Formula	Space group	Theory	Remark	Calculated energy gap [eV]
As9S7	P1, no. 1	DD-r²SCANH with spin-orbit coupling	-	2.5
Ir2SbAsS2	P21	HSE06	-	1.8
Pr2HfS5	Pnma, no. 62	HSE06	4f levels left out	1.8
Ca3TeSeS	P6_3mc, no. 186	HSE06	-	2.1
Ca2Al2Sn2O9	Pbcn, no. 60	HSE06	-	4.9
KW2O4F5	P2/c	HSE06+D3	-	4.4
MgV2O6	P-3, no. 147	r2SCAN	-	2.9
W6MoReSi16	Pmma, no. 51	r2SCAN	-	0.0
CuZnBeGaS4	P222_1, no. 17	HSE06	-	3.0
AgSnF6	P-1, no. 2	HSE06	-	2.9
Na2Sc2Hf5N8	P-3m1, no. 164	r2SCAN	-	0.0
Pr2SeS2	Pnma, no. 62	r²SCAN+rVV10	4f levels left out	0.8
TaMoO4	P-1, no. 2	HSE06	-	2.5
TiWO4	I4_1md, no. 109	r2SCAN	-	0.0
RbAc6P5Te2	R-3m, no. 166	HSE06	-	0.6
TiIn31P32	P-43m, no. 215	HSE06	-	1.4